r2SCAN gives strontium palladium gold arsenide (Sr$_2$Pd$_3$AuAs$_4$) in P$\bar{4}$m2, no. 115 (remark: metallic, and in good metals electrons carry most of the heat) a bulk over shear modulus of 3.05, a longitudinal sound speed of 4.06 km/s, a transverse sound speed of 1.94 km/s, a mean sound speed of 2.18 km/s, a Debye temperature of 238 K and a minimum lattice thermal conductivity of 0.59 W/(m K). r2SCAN predicts that intermetallic Ca$_3$Au$_6$Zn$_5$ in Pmmn, no. 59 has a nearest neighbours (Au–Zn) of 2.56 Å, a nearest neighbours (Zn–Zn) of 2.63 Å and a nearest neighbours (Ca–Au) of 3.08 Å. r2SCAN predicts that intermetallic Ti$_4$Ni$_2$Zn$_5$ in P2/m, no. 10 has a mean Bader basin volume (Ti) of 11.3 Å³, a mean Bader basin volume (Ni) of 15.0 Å³ and a mean Bader basin volume (Zn) of 16.8 Å³. r2SCAN gives NaMg$_4$(AsO$_4$)$_3$ in I$\bar{4}$2d, no. 122 an electron effective mass of 0.44 electron masses.